Simulation summary

Fe₃Ni₃SbAs₂ [P6̄2m, no. 189]
functional: DFT-r2SCAN
remark: not the ground state; doubtful: the cell and its end members may not have kept one structure
ΔH_mix relative to FeNiAs (P6̄2m) and FeNiSb (P6̄2m): 6.043 meV atom⁻¹

Fe₃Ni₃Sb₂As [P6̄, no. 174]
functional: r2SCAN+rVV10
remark: not the ground state; doubtful: it includes the strain energy of another functional's geometry
ΔH_mix relative to FeNiAs (P6̄2m) and FeNiSb (P6̄2m): -31.61 meV atom⁻¹